We ran PW6B95-D3(BJ)//ωB97X-D3(BJ) on TiCl4 + CH3SH → Ti(CH3S)Cl3 + HCl (gas-phase protonolysis) (remark: the same calculation in ωB97M-V missed its lab check on transition metals' reaction enthalpies) and found that its reaction enthalpy at 298 K is 40.9 kJ/mol.
When the gas-phase protolysis TaH3Cp2 + CH3SH → TaH2(CH3S)Cp2 + H2 is calculated with PBE0-D3(BJ)//ωB97X-D3(BJ) (remark: the same calculation in ωB97M-V missed its lab check on transition metals' reaction enthalpies), the reaction enthalpy at 298 K is -48.9 kJ/mol.
We ran ωB97M-V//ωB97X-D3(BJ) on Si(NH2)3(OCH3) + NH3 → Si(NH2)4 + CH3OH (gas-phase protonolysis) and found that its reaction enthalpy at 298 K is 48.1 kJ/mol, its Gibbs energy of reaction at 100 °C and 1 bar is 51.6 kJ/mol, its Gibbs energy of reaction at 200 °C and 1 bar is 51.9 kJ/mol, its Gibbs energy of reaction at 300 °C and 1 bar is 52.0 kJ/mol and its Gibbs energy of reaction at 400 °C and 1 bar is 52.0 kJ/mol.
We ran r2SCAN-D4//ωB97X-D3(BJ) on the gas-phase reaction Ir(hfac)(CO)2 + HI → IrI(CO)2 + Hhfac (Hhfac: hexafluoroacetylacetone (enol), hfac: hexafluoroacetylacetonate) (remark: the same calculation in ωB97M-V missed its lab check on transition metals' reaction enthalpies) and found that its reaction enthalpy at 298 K is 66.9 kJ/mol.
When the gas-phase abstraction Ru(C6H6)(chd) + Br → Ru(cyclo[CH2CHCHCHCHCH])(C6H6) + HBr (chd: 1,3-cyclohexadiene) is calculated with PW6B95-D3(BJ)//ωB97X-D3(BJ) (remark: the same calculation in ωB97M-V missed its lab check on transition metals' reaction enthalpies), the reaction enthalpy at 298 K is -15.0 kJ/mol.
We ran PW6B95-D3(BJ)//ωB97X-D3(BJ) on the bimolecular gas-phase insertion step SiCl2 + RhH(CO)4 → Rh(SiHCl2)(CO)4 (remark: the same calculation in ωB97M-V missed its lab check on transition metals' reaction enthalpies) and found that its reaction enthalpy at 298 K is -189.7 kJ/mol.
We ran ωB97M-V//ωB97X-D3(BJ) on MoO(OH)3Cl + H2O → MoO(OH)4 + HCl (gas-phase protonolysis) (remark: this method missed its lab check on transition metals' reaction enthalpies) and found that its reaction enthalpy at 298 K is 32.5 kJ/mol, its Gibbs energy of reaction at 100 °C and 1 bar is 34.2 kJ/mol, its Gibbs energy of reaction at 200 °C and 1 bar is 34.5 kJ/mol, its Gibbs energy of reaction at 300 °C and 1 bar is 34.7 kJ/mol and its Gibbs energy of reaction at 400 °C and 1 bar is 34.7 kJ/mol.
When the homogeneous gas reaction in which TaH3Cl2 and SiH4 swap ligands to yield TaH4Cl and SiH3Cl is calculated with ωB97M-V//ωB97X-D3(BJ) (remark: not checked against measurements), the reaction enthalpy at 298 K is 116.1 kJ/mol, the Gibbs energy of reaction at 100 °C and 1 bar is 108.5 kJ/mol, the Gibbs energy of reaction at 200 °C and 1 bar is 106.2 kJ/mol, the Gibbs energy of reaction at 300 °C and 1 bar is 103.9 kJ/mol and the Gibbs energy of reaction at 400 °C and 1 bar is 101.5 kJ/mol.
We ran PW6B95-D3(BJ)//ωB97X-D3(BJ) on the gas-phase abstraction Rh(EtCp)(chd) + OH → Rh(cyclo[CH2CHCHCHCHCH])(EtCp) + H2O (chd: 1,3-cyclohexadiene) (remark: the same calculation in ωB97M-V missed its lab check on transition metals' reaction enthalpies) and found that its reaction enthalpy at 298 K is -154.6 kJ/mol.
We ran ωB97M-V//ωB97X-D3(BJ) on the homogeneous gas reaction in which InH(CH3)2 and SiH4 swap ligands to yield InH2(CH3) and SiH3CH3 (remark: not checked against measurements) and found that its reaction enthalpy at 298 K is -21.7 kJ/mol, its Gibbs energy of reaction at 100 °C and 1 bar is -25.1 kJ/mol, its Gibbs energy of reaction at 200 °C and 1 bar is -26.6 kJ/mol, its Gibbs energy of reaction at 300 °C and 1 bar is -28.1 kJ/mol and its Gibbs energy of reaction at 400 °C and 1 bar is -29.7 kJ/mol.
We ran CCSD(T)//ωB97X-D3(BJ) on SiBr4 + HN(CH3)2 → SiBr3N(CH3)2 + HBr (gas-phase protonolysis) and found that its reaction enthalpy at 298 K is -2.4 kJ/mol.
We ran PW6B95-D3(BJ)//ωB97X-D3(BJ) on gas-phase silyl group transfer between MoF5 and SiH2Cl2 producing Mo(SiHCl2)F4 and HF (remark: not checked against measurements) and found that its reaction enthalpy at 298 K is 66.7 kJ/mol.
When the gas-phase protolysis CoCl2 + CH3OH → Co(CH3O)Cl + HCl is calculated with r2SCAN-D4//ωB97X-D3(BJ) (remark: the same calculation in ωB97M-V missed its lab check on transition metals' reaction enthalpies), the reaction enthalpy at 298 K is 46.9 kJ/mol.
We ran PBE0-D3(BJ)//ωB97X-D3(BJ) on the homogeneous gas reaction in which TaH3Cl2 and BH3 swap ligands to yield TaH4Cl and BH2Cl (remark: not checked against measurements) and found that its reaction enthalpy at 298 K is 107.6 kJ/mol.
We ran PW6B95-D3(BJ)//ωB97X-D3(BJ) on the gas-phase ligand exchange Sc(Me-amd)Cp2 + AlH3 → ScH(Me-amd)Cp + AlH2Cp (Me-amd: N,N'-dimethylacetamidinate) (remark: not checked against measurements) and found that its reaction enthalpy at 298 K is 109.6 kJ/mol.
We ran PBE0-D3(BJ)//ωB97X-D3(BJ) on the gas-phase reaction HfCp2Cl2 + cyclo[OSiH2OSiH2] → Hf(OSiH2OSiH2(cyclo[CHCHCHCHCH]))CpCl2 (second reactant: a molecular model of a siloxane ring of two Si; surface modeled: silica) (remark: not checked against measurements) and found that its reaction enthalpy at 298 K is -75.6 kJ/mol.
When In(NH2)2Cl + NH3 → In(NH2)3 + HCl (gas-phase protonolysis) is calculated with PBE0-D3(BJ)//ωB97X-D3(BJ), the reaction enthalpy at 298 K is 115.9 kJ/mol.
We ran PW6B95-D3(BJ)//ωB97X-D3(BJ) on the gas-phase addition WOF4 + SiCl(CH3)3 → W(Si(CH3)3(O))ClF4 (remark: not checked against measurements) and found that its reaction enthalpy at 298 K is -51.9 kJ/mol.
We ran PBE0-D3(BJ)//ωB97X-D3(BJ) on the gas-phase ligand-exchange reaction Ta(N(CH3)2)5 + SiH2Cl2 → TaH(N(CH3)2)4 + SiHCl2N(CH3)2 (remark: not checked against measurements) and found that its reaction enthalpy at 298 K is -14.3 kJ/mol.
When the homogeneous gas reaction in which HfH2(CH3O)2 and AlH3 swap ligands to yield HfH3(CH3O) and AlH2(CH3O) is calculated with PBE0-D3(BJ)//ωB97X-D3(BJ) (remark: not checked against measurements), the reaction enthalpy at 298 K is 69.1 kJ/mol.
We ran PW6B95-D3(BJ)//ωB97X-D3(BJ) (ωB97X-V for some structures) on the gas-phase reaction MoO2(acac)2 + cyclo[NHSiH2NHSiH2] → MoO(cyclo[NSiH2NHSiH2])(acac)2(OH) (second reactant: a molecular model of a silazane ring of two Si; surface modeled: silicon nitride; acac: acetylacetonate) (remark: not checked against measurements; a structure keeps a stray imaginary mode) and found that its reaction enthalpy at 298 K is 14.4 kJ/mol.
When the bimolecular gas-phase abstraction step Cl + SiCl(CH3)3 → SiCl(CH2)(CH3)2 + HCl is calculated with r2SCAN-D4//ωB97X-D3(BJ), the reaction enthalpy at 298 K is -20.4 kJ/mol.
We ran r2SCAN-D4//ωB97X-D3(BJ) on the gas-phase ligand exchange ZrHCl3 + AlH3 → ZrH2Cl2 + AlH2Cl (remark: not checked against measurements) and found that its reaction enthalpy at 298 K is 51.6 kJ/mol.
We ran r2SCAN-D4//ωB97X-D3(BJ) on HfI4 + HBr → HfBrI3 + HI (gas-phase protonolysis) (remark: the same calculation in ωB97M-V missed its lab check on transition metals' reaction enthalpies) and found that its reaction enthalpy at 298 K is -15.3 kJ/mol.
We ran PW6B95-D3(BJ)//ωB97X-D3(BJ) on the gas-phase abstraction Ir(acac)(cod) + CH3 → Ir(cyclo[CH2CH2CHCHCH2CHCHCH])(acac) + CH4 (acac: acetylacetonate, cod: 1,5-cyclooctadiene) (remark: the same calculation in ωB97M-V missed its lab check on transition metals' reaction enthalpies) and found that its reaction enthalpy at 298 K is -66.2 kJ/mol.
We ran PBE0-D3(BJ)//ωB97X-D3(BJ) on the bimolecular gas-phase insertion step SiHCl + AlF3 → Al(SiHClF)F2 and found that its reaction enthalpy at 298 K is -164.1 kJ/mol.
When TaHF4 + H2 → TaH2F3 + HF (gas-phase protonolysis) is calculated with PBE0-D3(BJ)//ωB97X-D3(BJ) (remark: the same calculation in ωB97M-V missed its lab check on transition metals' reaction enthalpies), the reaction enthalpy at 298 K is 168.6 kJ/mol.
We ran ωB97M-V//ωB97X-D3(BJ) on the gas-phase reaction Ir[MeC(NMe)2](CO)2 + H → Ir(CH3NC(CH3)NCH2)(CO)2 + H2 (Me-amd: N,N'-dimethylacetamidinate) (remark: this method missed its lab check on transition metals' reaction enthalpies) and found that its reaction enthalpy at 298 K is -66.0 kJ/mol, its Gibbs energy of reaction at 100 °C and 1 bar is -67.3 kJ/mol, its Gibbs energy of reaction at 200 °C and 1 bar is -68.6 kJ/mol, its Gibbs energy of reaction at 300 °C and 1 bar is -70.1 kJ/mol and its Gibbs energy of reaction at 400 °C and 1 bar is -71.8 kJ/mol.
We ran PW6B95-D3(BJ)//ωB97X-D3(BJ) on the homogeneous gas reaction in which CoCl2 and SiH2Cl2 swap ligands to yield CoHCl and SiHCl3 (remark: not checked against measurements) and found that its reaction enthalpy at 298 K is 63.7 kJ/mol.
We ran PW6B95-D3(BJ)//ωB97X-D3(BJ) on TiBr3F + HF → TiBr2F2 + HBr (gas-phase protonolysis) (remark: the same calculation in ωB97M-V missed its lab check on transition metals' reaction enthalpies) and found that its reaction enthalpy at 298 K is -20.6 kJ/mol.
When the gas-phase ligand exchange MoHCp(CO)3 + Al(CH3)3 → Mo(CH3)Cp(CO)3 + AlH(CH3)2 is calculated with r2SCAN-D4//ωB97X-D3(BJ) (remark: not checked against measurements), the reaction enthalpy at 298 K is 83.3 kJ/mol.
When the gas-phase ligand exchange TaF5 + GeH4 → TaHF4 + GeH3F is calculated with PW6B95-D3(BJ)//ωB97X-D3(BJ) (remark: not checked against measurements), the reaction enthalpy at 298 K is 115.5 kJ/mol.